{"compound": "CuIn2Rh", "space_group": "P4/mmm", "method": "DFT-r2SCAN", "mean atoms-in-molecules (AIM) charge on Rh [e]": -0.76, "mean atoms-in-molecules (AIM) charge on Cu [e]": -0.20, "mean atoms-in-molecules (AIM) charge on In [e]": 0.48}